The band of the rock of NH2 bonded to Ga (one mode per cell) at the reacting site after the step N-H* + SiMe3(NMe2) → N-SiMe3* + HNMe2 on GaN(101̄0) with NH₂ and H coadsorbed one per site on all first-layer Ga and N atoms respectively (simulation cell of 1.0 nm²) was studied in r2SCAN+rVV10 (remark: not checked against measurements; the product may have lower forms), where its IR band intensity per simulation cell (electric field along the surface normal) equals 0.6 km/mol.
Within harmonic transition-state theory on r2SCAN+rVV10//rev-vdW-DF2, the reaction ZrCpCl2* + AlH3Cl* → ZrHCpCl2* + AlH2Cl* on Al-terminated D023-ZrAl3(110) (remark: the same calculation in rev-vdW-DF2 missed its lab check on barriers) is found to have a log10 of the site-normalized forward rate constant in s⁻¹ at unit coverages, 200 °C of 2.0, a log10 of the site-normalized forward rate constant in s⁻¹ at unit coverages, 300 °C of 4.0, a log10 of the site-normalized forward rate constant in s⁻¹ at unit coverages, 400 °C of 5.4 and a log10 of the reverse rate constant in s⁻¹ at 300 °C, per site at unit coverages of -0.5.